With PET-OMAD-S+D3(BJ) (machine-learned potential), we obtain for In₃GaS₆ (R3) (+0.75% [112̄0] uniaxial strain) an energy relative to the unstrained structure of 0.317 meV atom⁻¹ and a σ_uniaxial (tensile > 0) of 0.663 GPa.
With rigid-ion Morse (force field), we obtain for Ba₃TiO₅ (I4/mcm) ((110) biaxial strain, ε∥ = +1%, ε⊥ = 0) an energy relative to the unstrained structure of 1.534 meV atom⁻¹ and a mean in-plane normal stress in the tension-positive convention of 1.325 GPa.
With PBE, we obtain for inverse spinel MgGa₂O₄ (Imma) (-0.8% [010] uniaxial strain) an energy relative to the unstrained structure of 0.528 meV atom⁻¹ and a σ_uniaxial (tensile > 0) of -2.002 GPa.
Calculations on ZnCdSeTe (P3m1) ((112̄0)-plane biaxial strain: +2%) with PBEsol yield an energy relative to the unstrained structure of 5.361 meV atom⁻¹ and a mean in-plane normal stress in the tension-positive convention of 1.598 GPa.
With LDA, we obtain for MgZnO₂ (P3m1) ((0001) biaxial strain, ε∥ = +1.5%, ε⊥ = 0) an energy relative to the unstrained structure of 4.989 meV atom⁻¹ and a mean in-plane normal stress in the tension-positive convention of 4.848 GPa.
With PBE, we obtain for SnSi₇ (P4̄3m) ((001)-plane biaxial strain: -0.5%) an energy relative to the unstrained structure of 0.510 meV atom⁻¹ and a mean in-plane normal stress in the tension-positive convention of -0.736 GPa.
With PBE, we obtain for BaSrHf₂O₆ (I4̄2m) ((110)-plane biaxial strain: +2%) an energy relative to the unstrained structure of 11.62 meV atom⁻¹ and a mean in-plane normal stress in the tension-positive convention of 6.345 GPa.
Calculations on HfZrTa2O8 (Pm) (-1.5% uniaxial strain along [100]) with PET-MAD-S 1.6 (machine-learned potential) yield an energy relative to the unstrained structure of 1.066 meV atom⁻¹ and a σ_uniaxial (tensile > 0) of -1.973 GPa.
Calculations on Na2O (Pnma) (+3% uniaxial strain along [100]) with HSEsol (remark: doubtful: it includes the strain energy of another functional's geometry) yield an energy relative to the unstrained structure of 7.557 meV atom⁻¹.
Calculations on h-MgO (+2.25% [0001] uniaxial strain) with LDA yield an energy relative to the unstrained structure of 3.834 meV atom⁻¹ and a σ_uniaxial (tensile > 0) of 4.910 GPa.
Calculations on tetragonal BaTiO3 (P4mm) (+0.5% biaxial strain in the (100) plane) with WC yield an energy relative to the unstrained structure of 0.510 meV atom⁻¹ and a mean in-plane normal stress in the tension-positive convention of 1.244 GPa.
With PET-MAD-S 1.6 (machine-learned potential), we obtain for WGe2SiO8 (Immm) (+2.4% biaxial strain in the (001) plane, other dimensions held) an energy relative to the unstrained structure of 21.30 meV atom⁻¹ and a mean in-plane normal stress in the tension-positive convention of 13.91 GPa.
Calculations on CdZnAl₄O₈ (F4̄3m) (+1.5% [110] uniaxial strain) with MACE-MPA-0 (machine-learned potential) yield an energy relative to the unstrained structure of 1.447 meV atom⁻¹ and a σ_uniaxial (tensile > 0) of 3.009 GPa.
Calculations on TiO₂ (Fd3̄m) ((001)-plane biaxial strain: +1.2%) with PBE+U yield an energy relative to the unstrained structure of 1.245 meV atom⁻¹ and a mean in-plane normal stress in the tension-positive convention of 0.652 GPa.
Calculations on Sb₂Se₂Te (R3m) ((0001)-plane biaxial strain: +3%) with LDA yield an energy relative to the unstrained structure of 12.90 meV atom⁻¹ and a mean in-plane normal stress in the tension-positive convention of 2.391 GPa.
Calculations on MnFeNi₆ (P4/mmm) ((110) biaxial strain, ε∥ = +2.4%, ε⊥ = 0) with MEAM (force field) yield an energy relative to the unstrained structure of 15.99 meV atom⁻¹ and a mean in-plane normal stress in the tension-positive convention of 8.900 GPa.
Calculations on CoPt₃Si₄ (Pm) (+3% shear, axes [010] and [001]) with SevenNet-l3i5 (machine-learned potential) yield an energy relative to the unstrained structure of 1.674 meV atom⁻¹ and a shear stress of 1.482 GPa.
With PBEsol, we obtain for PbSi₇C₈ (R3m) ((0001)-plane biaxial strain: +0.5%) an energy relative to the unstrained structure of 0.785 meV atom⁻¹ and a mean in-plane normal stress in the tension-positive convention of 2.519 GPa.
Calculations on Ge5Si11 (Pm) (+2% biaxial strain in the (010) plane, other dimensions held) with PBE yield an energy relative to the unstrained structure of 9.978 meV atom⁻¹ and a mean in-plane normal stress in the tension-positive convention of 3.706 GPa.
With HSEsol, we obtain for ScGaP₂O₈ (P4̄) ((001)-plane biaxial strain: +1%) (remark: doubtful: it includes the strain energy of another functional's geometry) an energy relative to the unstrained structure of 0.023 meV atom⁻¹.
Calculations on NaCl-type SnAs (+3.6% shear, axes [110] and [001]) with PBEsol (remark: doubtful: the k-mesh, or the interpolation on it, may be too coarse) yield an energy relative to the unstrained structure of 2.226 meV atom⁻¹ and a shear stress of 0.927 GPa.
With PET-OMAD-S+D3(BJ) (machine-learned potential), we obtain for 2H ε-GaSe (+1.2% [112̄0] uniaxial strain) an energy relative to the unstrained structure of 0.827 meV atom⁻¹ and a σ_uniaxial (tensile > 0) of 0.978 GPa.
Calculations on ZrVMoSi₆ (P2) ((001)-plane biaxial strain: +1.6%) with PET-MAD-S 1.6 (machine-learned potential) yield an energy relative to the unstrained structure of 8.267 meV atom⁻¹ and a mean in-plane normal stress in the tension-positive convention of 5.774 GPa.
Calculations on Ba₂Cd₂BiAsF₂ (P4mm) ((001)-plane biaxial strain: +1%) with PET-MAD-S 1.6+D3(BJ) (machine-learned potential) yield an energy relative to the unstrained structure of 0.971 meV atom⁻¹ and a mean in-plane normal stress in the tension-positive convention of 0.604 GPa.